First-principles data

When MgY$_{2}$Zn in P4/mmm is calculated with DFT (PBEsol), the bulk resistivity at room temperature is 85.5 micro-ohm cm.

When fluorite-type CoSi2 in Fm-3m (-1% biaxial strain in the (001) plane) is calculated with DFT (PBEsol), the bulk resistivity at room temperature is 9.0 micro-ohm cm. In the lab, unstrained CoSi2 (Fm-3m) shows a resistivity of 17.2 μΩ cm (single crystal, 298 K, high residual resistivity from defects).

When SrCa$_{2}$Zn in P4mm is calculated with r2SCAN meta-GGA (remark: doubtful), the bulk resistivity at room temperature is 23.6 micro-ohm cm.

We ran DFT (PBEsol) on ZrMo$_{2}$N$_{3}$ in P$\bar{6}$m2 (same cell size and shape as ZrNb$_{2}$N$_{3}$) (remark: doubtful) and found that its bulk resistivity at room temperature is 92.5 micro-ohm cm.

When La$_{2}$CdCuSi$_{2}$ in P$\bar{6}$m2 is calculated with DFT (PBEsol) (remark: doubtful), the bulk resistivity at room temperature is 201.1 micro-ohm cm.

When V$_{3}$P in Pm$\bar{3}$n is calculated with r2SCAN meta-GGA, the bulk resistivity at room temperature is 53.8 micro-ohm cm.

When SrIr$_{2}$Zn in R$\bar{3}$m is calculated with r2SCAN meta-GGA, the bulk resistivity at room temperature is 66.4 micro-ohm cm.

When ZrRhAuZn in I-4m2 is calculated with DFT (PBEsol) (remark: doubtful), the bulk resistivity at room temperature is 46.7 micro-ohm cm.

When YPd$_{2}$Al in R$\bar{3}$m is calculated with DFT (PBEsol), the bulk resistivity at room temperature is 12.2 micro-ohm cm.

When V$_{4}$SnB$_{2}$Se in P$\bar{6}$m2 is calculated with r2SCAN meta-GGA, the bulk resistivity at room temperature is 33.2 micro-ohm cm.

We ran DFT (PBEsol) on Ta$_{3}$AlB$_{8}$ in P6/mmm and found that its bulk resistivity at room temperature is 13.9 micro-ohm cm.

We ran r2SCAN meta-GGA on Ta$_{3}$Nb$_{2}$Zn in P4/mmm and found that its bulk resistivity at room temperature is 27.6 micro-ohm cm.